Nb2MoRu4Ag (P4/mmm), Pd substituting for Ag, 1 in 4; DFT (PBEsol); lattice constant a 3.998 Å; lattice constant c 7.431 Å; mean distance from the doped site to its 14 nearest neighbours 2.892 Å; change in volume per atom -1.387 %
WMoPtAl9 (P312), Zn substituting for Al (site 4 of 4), 1 in 27; DFT (r2SCAN); density of states within about 0.4 eV of the Fermi level 0.422 states/eV per atom
Hf<sub>4</sub>ZrS<sub>5</sub>Se<sub>5</sub> (Cm), arsenic atom occupying a selenium lattice site (AsSe) (site 5 of 5), 1 in 10; PET-MAD-S 1.6+D3(BJ) (machine-learned potential); substitution energy 2.07 eV
CaCo<sub>4</sub>In<sub>6</sub> (I-42m), (001) face, 9.5 Å film; hybrid DFT (HSE06) (remark: doubtful: it includes the strain energy of another functional's geometry); surface energy 1.08 J/m2
Y<sub>2</sub>NiZn<sub>7</sub> (P-4m2), neutral nickel-on-zinc antisite (NiZn) (site 1 of 5), 30-atom cell; hybrid DFT (HSE06); density of states within about 0.4 eV of the Fermi level 0.474 states/eV per atom
AgAl (R-3m), gallium atom occupying an aluminum lattice site (GaAl) (next to 3 Ag and 9 Al), 1 in 16; DFT-LDA; density of states within about 0.4 eV of the Fermi level 0.279 states/eV per atom
Rb<sub>3</sub>LaCl<sub>6</sub> (C2/m), (010) face, 16.0 Å film; DFT (PBEsol); surface energy 0.11 J/m2
MgSc3Au2 (P4/mmm), (110) surface, 9.7 Å film; DFT (PBEsol); surface energy 1.21 J/m2
InGaSe<sub>3</sub> (P2<sub>1</sub>/m), cadmium atom occupying an indium lattice site (CdIn), 1 in 8; HSE06+D3(BJ); calculated gap between filled and empty levels 0.000 eV
ordered InP<sub>0.4</sub>As<sub>0.6</sub> (I-4m2); DFT (PBEsol); volume 27.0 Å³/atom
Ag2GaAl6 (C2/m), neutral C interstitial, 27-atom cell; DFT (PBEsol); density of states within about 0.4 eV of the Fermi level 0.361 states/eV per atom
Ba<sub>4</sub>SnP (P4/mmm); MACE-MPA-0 (machine-learned potential) (remark: without LO-TO splitting); highest zone-center phonon frequency 118 cm-1
Mg3Y3PdAuCu (P3); r²SCAN+SOC; density of states within about 0.4 eV of the Fermi level 0.716 states/eV per atom
Mg<sub>4</sub>La<sub>2</sub>AuAg (Amm2), (110) face, 6.0 Å film; WC (remark: doubtful: it includes the strain energy of another functional's geometry); surface energy 1.29 J/m2
Co<sub>3</sub>Tl<sub>2</sub>O<sub>8</sub> (C2/m); DFT (r2SCAN); mean distance from Tl to its 6 nearest neighbours 2.284 Å
Sc3Ir6Al2Ga19 (C2), close pair; DFT (r2SCAN); lattice constant a 5.862 Å; lattice constant b 19.76 Å; lattice constant c 9.284 Å; shortest distance between the two Al atoms 2.838 Å
AgCu2AsS4 (I-42m), neutral S-on-As antisite, 40-atom cell, from the pure elements; PET-OMat-S (machine-learned potential); formation energy 1.90 eV
Na2WO4 (I41/amd), Nb substituting for W, 1 in 4; DFT (r2SCAN); net spin moment of the cell 1 μB; largest spin moment on one atom 0.201 μB
FePt<sub>2</sub>Ga (I4/mmm); DFT (r2SCAN); density of states within about 0.2 eV of the Fermi level 0.376 states/eV per atom; mean Fermi velocity 5.853 10⁵ m/s; spin polarisation near the Fermi level -42.37 %; shear modulus (Hill average) 69.58 GPa; Young's modulus (Hill average) 187.9 GPa; elastic constant C11 278.7 GPa
TiPt<sub>2</sub>Cu (P4/mmm), (110) face, 6.8 Å film; DFT (r2SCAN); density of states within about 0.2 eV of the Fermi level 0.391 states/eV per atom
KLaTi<sub>2</sub>O<sub>6</sub> (C2/m), neutral oxygen vacancy (VO) (2-fold site), 30-atom cell, from the pure elements; DFT-LDA; formation energy 6.21 eV
Mo<sub>2</sub>Cr (P-3m1); DFT (PBEsol); formation energy 0.08 eV/atom
Fe2IrRh6 (C2/m), (001) surface, 6.4 Å film; r²SCAN+rVV10 (remark: doubtful: it includes the strain energy of another functional's geometry); surface energy 2.60 J/m2
trigonal YMn₂O₆ (P-31m), Cd_Mn, 1 in 6; DFT (r2SCAN); density of states within about 0.4 eV of the Fermi level 0.440 states/eV per atom; spin polarisation near the Fermi level 94.43 %; net spin moment of the cell 10 μB; largest spin moment on one atom 2.418 μB
TiCl<sub>3</sub> (C2/c); DFT-LDA (remark: doubtful: the average over energy may be far from the value at the Fermi level itself, and can even change the other way); spin polarisation near the Fermi level 70.62 %
Sr<sub>3</sub>Al<sub>2</sub>Ge<sub>2</sub> (Immm), (010) face, 9.6 Å film; DFT (PBEsol); work function 3.23 eV
Sr<sub>3</sub>Pd<sub>3</sub>Si (P-1), neutral strontium vacancy (VSr) (next to 5 Pd and 3 Si), 28-atom cell, from the pure elements; DFT (r2SCAN); formation energy 2.19 eV
Co2HfSi2 (I4/mmm), Bi substituting for Hf, 1 in 5; DFT-LDA; density of states within about 0.4 eV of the Fermi level 0.591 states/eV per atom
Ti<sub>6</sub>CuAlGa (P-6); BEEF-vdW; volume 16.4 Å³/atom
HfZrBiSb, slab model of the (11-20) surface, about 10 Å thick, with As for the outermost Bi; hybrid DFT (HSE06); density of states within about 0.2 eV of the Fermi level 0.557 states/eV per atom
HfPd<sub>2</sub>Te<sub>6</sub> (P-3m1), platinum atom occupying a palladium lattice site (PtPd), 1 in 8; rVV10; substitution energy -0.26 eV
Nb2CuAl3 (P63/mmc); hybrid DFT (HSE06); density of states within about 0.4 eV of the Fermi level 0.216 states/eV per atom; shear modulus (Hill average) 121.7 GPa; Young's modulus (Hill average) 291.7 GPa; elastic constant C11 317.7 GPa; elastic constant C12 67.60 GPa; elastic constant C13 84.04 GPa